Calculated properties

[r2SCAN] elemental silicon-I, complex of C at a substitutional site and the Co interstitial (C_Si–Coᵢ), defect charge 0, point group C2v (remark: further local modes may be missing): mean C–Si distance over 4 neighbors of the defect C atom in a 64-site cell with one k-point = 1.997 angstrom, total magnetic moment (spin contribution) = 1 μB